GGA-PBE run on Mg₃Sn₂As₂O₂ in I4/mmm finished: density of states N(E) averaged over approximately EF ± 0.2 eV = 0.053 states/eV per atom
GGA-PBEsol run on ordered Cd₀.₅Zn₀.₅In₂O₄ in F-43m, -1% biaxial strain parallel to (110) finished: elastic strain energy = 2.128 meV per atom, average in-plane stress (tensile positive) = -2.232 GPa
MACE-MPA-0 (machine-learned potential) run on MnP-type iron arsenide in Pnma, under biaxial strain of +1.6% in the (001) plane, other dimensions fixed finished: elastic strain energy = 5.463 meV per atom, average in-plane stress (tensile positive) = 3.873 GPa
GGA-PBE run on ZnCo2Ge in Fm-3m (remark: without LO-TO splitting) finished: highest-frequency Γ mode without LO–TO splitting = 236 cm-1
GFN1-xTB (tight binding) run on ordered PbS₀.₂₅Se₀.₇₅ in P4/mmm (remark: without LO-TO splitting) finished: highest-frequency Γ mode without LO–TO splitting = 232 cm-1
GGA-PBE run on RuTa₄S₈ in P-3m1 (remark: doubtful: it includes the strain energy of another functional's geometry) finished: formation energy per atom = -0.95 eV atom⁻¹
vdW-DF2 run on NiIrGeSi in Pmn2₁ finished: density of states N(E) averaged over approximately EF ± 0.2 eV = 0.181 states/eV per atom
PBE0@PBE run on Ge₂BiSb₃Te₈, 2D sheet finished: computed band gap Eg = 1.28 eV
GGA-PBEsol run on ordered In₀.₈Ga₀.₂As₀.₆Sb₀.₄ in Cm, -1.6% biaxial strain parallel to (010) finished: cell length a = 14.27 Å, lattice constant b = 4.423 Å, cell parameter along the c axis = 10.51 Å, volumetric mass density = 5.742 g/cm3, mean distance to the closest neighbouring atom = 2.591 Å, shortest bond length from Sb to its first coordination sphere = 2.624 Å
SevenNet-0 (machine-learned potential) run on Mg₃O₂S in P-3m1 (remark: without LO-TO splitting) finished: highest-frequency Γ mode without LO–TO splitting = 487 cm-1
GGA-PBE run on zinc-blende gallium(III) arsenide in F-43m finished: computed Eg^dir = 0.155 eV [experiment: band gap = 1.4 eV (zincblende)]
PET-MAD-S 1.6 (machine-learned potential) run on cubic calcium fluoride finished: formation energy per atom = -4.27 eV atom⁻¹ [experiment: formation enthalpy = -4.2134 eV/atom (fluorite, 298.15 K)]
GGA-PBEsol run on Ni₃Pt₂Fe₃ in P4mm, ε_[110] = -1.5%, uniaxial finished: mean transverse normal strain = 0.424 %
SevenNet-0 (machine-learned potential) run on Cd₂Ge₂N₃I₃ in R3 finished: formation energy per atom = 0.13 eV atom⁻¹
MACE-MPA-0 (machine-learned potential) run on ordered ZnSe₀.₅Te₀.₅ in P3m1, shear strain of +3% between the [1-100] and [0001] directions (remark: without LO-TO splitting) finished: highest-frequency Γ mode without LO–TO splitting = 190 cm-1
r²SCAN run on AlBN₂ in P-4m2, -1.2% biaxial strain parallel to (001) (remark: doubtful) finished: hole eff. mass (directional harmonic avg.) = 0.721 m_0